[GGA-PBEsol] Al1 Ga3 Se1 Te5 [Cm, no. 8]: directionally averaged hole effective mass (harmonic mean) = 0.569 m_e, G_Hill = 17.12 GPa, Hill-averaged Young's modulus = 42.23 GPa, Poisson's ratio (Hill) = 0.233, longitudinal wave velocity of the polycrystalline aggregate = 3.052 km s⁻¹
[GGA-PBEsol] Ga2 In1 Ti5 [I4/mcm, no. 140], neutral In vacancy, vs. pure elements, 32 atoms/cell: formation enthalpy = 2.47 eV